Computed values

* Na$_2$ZnSnSe$_4$ (space group I$\bar{4}$): r2SCAN+rVV10 volume 27 Å^3/atom
* MgTaO2N (space group Cc): r2SCAN+rVV10 magnetization M 0.0 μ_B/atom
* YTe$_7$ (space group Pm$\bar{3}$m), wavelength: 532, thickness: 10: DFT (PBE) lowest principal plasma energy 8.45 eV, 532 nm reflectivity 89 %, −ε′/ε″ (532 nm) 4.54, lightness index L* 96, red–green coordinate a* -4, CIE b* 16
* BaPt$_3$Be$_2$ (space group P6/mmm): r2SCAN meta-GGA volume 16 Å^3/atom